First-principles data

Calculations on Hf₃In₂ (space group R3̄m) with HSE06 hybrid DFT yield a calculated band gap of 0.00 eV.

With HSE06 hybrid DFT, we obtain for HfRhGe (space group Pnma) a calculated band gap of 0.00 eV.

Calculations on LaCeCu2Si2 (space group P-3m1) with HISS yield a calculated band gap of 0.00 eV.

With HSE06 hybrid DFT, we obtain for Ca₂AuCu₄As₃ (space group P4̄m2) a calculated band gap of 0.00 eV.

Calculations on Ca3SrTa2O9 (space group P-3m1) with WC yield a calculated band gap of 3.26 eV.

Calculations on C₈H₂F₄O₄ (space group C2/m) (at a pressure of 4.5 GPa) with HSE06+D3 yield a calculated band gap of 5.18 eV.

With HSEsol, we obtain for MgZr₂Pt₉ (space group P4/mmm) (+2% biaxial strain parallel to (110)) a calculated band gap of 0.00 eV.

Calculations on Mg₂TiO₄ (space group Imma) (-2.4% biaxial strain parallel to (010)) with HSE06 hybrid DFT yield a calculated band gap of 5.10 eV.

Calculations on ScTiSnN (space group P3̄m1) with HSE06 hybrid DFT yield a calculated band gap of 0.00 eV.

With DFT (PBEsol), we obtain for Ti₂W₁₀Al₃Cu (space group Fmm2) a calculated band gap of 0.00 eV.

Calculations on Mg₂NiGa₃ (space group R3̄m) with HSE06 hybrid DFT yield a calculated band gap of 0.00 eV.

With HSE06 hybrid DFT, we obtain for HfMoSeTe₃ (space group P6̄m2) a calculated band gap of 0.00 eV.

Calculations on Ti₂Co₃Al (space group Cmmm) with r2SCAN meta-GGA yield a calculated band gap of 0.00 eV.

With DFT (PBEsol), we obtain for In₅N₂As₂Sb (space group R3m) (under uniaxial strain of +2% in the [0001] direction) a calculated band gap of 0.00 eV.

Calculations on inverse perovskite Sr₃SnO with HSE12s (remark: doubtful: the gap is so narrow that the bands may be crossed or inverted) yield a calculated band gap of 0.13 eV.

Calculations on Rb2TaNbO6 (space group Imm2) with HSE06 hybrid DFT yield a calculated band gap of 3.85 eV.